[ωB97M-V//ωB97X-D3(BJ)] the gas-phase dissociation CoF2Cl → CoFCl + F (remark: not checked against measurements): D_0 = 2.86 eV
[PBE0-D3(BJ)//ωB97X-D3(BJ)] gas-phase bond fission of OsO2F2 yielding OsO2F + F (remark: not checked against measurements): D_0 = 3.35 eV
[B2GP-PLYP-D3(BJ)//ωB97X-D3(BJ)] gas-phase bond fission of CH2CN yielding CH2C + N, parent molecule: cyanomethyl radical (remark: not checked against measurements): D_0 = 6.47 eV
[CCSD(T)//ωB97X-D3(BJ)] gas-phase bond fission of BH(NH2) yielding B(NH2) + H (remark: not checked against measurements): D_0 = 2.88 eV